First-principles data

r²SCAN+D3(BJ) run on (010)-oriented SrAgBiSe3 surface (P2_1/m), 4.2 Å slab finished: calculated energy band gap = 1.90 eV
HSEsol run on TaSnSSe3 (Pm), sheet, 4 layers (remark: doubtful) finished: work function Φ = 5.31 eV